* monoclinic V3(PO4)2 (vanadium(II) phosphate) [P21/c]: r2SCAN+U density 3.76 g cm⁻³, E_compound − E_competing phases 23 meV per atom